DFT results

Compound, System, Theory, Result
fourth intermediate in the aqueous cleavage of the Ta-O bond of TaO(OH)2-OTaO(OH)2 (a cluster model of Ta2O5) by H2O2 (keeping its O-O bond), "3 further explicit waters, etchant at 1 mol/L, a path on which the metal first binds the new group; at this point: with the bond whole and a new group other than water on the metal", B3LYP-D4/C-PCM, Ta(central)–O(leaving) bond length 2.142 Å
the transition state in the aqueous cleavage of the Ta-O bond of TaO(OH)2-OTaO(OH)2 (a cluster model of Ta2O5) by acid hydrolysis with H3O⁺, "3 further explicit waters, etchant at 1 mol/L, hydrolysis; at this point: Ta-O breaks", B3LYP-D4/C-PCM, Ta(central)–O(leaving) bond length 3.347 Å; imag. freq. (abs. value) 96 cm-1
first intermediate in the aqueous cleavage of the Ta-O bond of TaO(OH)2-OTaO(OH)2 (a cluster model of Ta2O5) by HF2⁻ with NH4⁺, "3 further explicit waters, etchant at 1 mol/L, its parts already together, a path on which the metal first binds the new group; at this point: with the bond whole and a new group other than water on the metal", B3LYP-D4/C-PCM, Ta(central)–O(leaving) bond length 1.884 Å; new-bond length d(Ta–F) 1.980 Å; angle between the newly formed bond and the leaving-group bond 170 degrees
gaseous Ta(OH)⁻, "quartet, anion of: hydroxotantalum", ωB97X-D3(BJ), Ta–O distance 1.950 Å
third intermediate in the aqueous cleavage of the Ta-O bond of TaO(OH)2-OTaO(OH)2 (a cluster model of Ta2O5) by H2O2 (keeping its O-O bond), "3 further explicit waters, etchant at 1 mol/L, a path on which the metal first binds the new group; at this point: with the bond whole and a new group other than water on the metal", B3LYP-D4/C-PCM, Ta(central)–O(leaving) bond length 1.974 Å
gaseous Ta(OH)3, name: trihydroxotantalum, ωB97X-D3(BJ), centre-to-ligand Ta–O distance 1.865 Å; O-Ta-O bond angle 120 degrees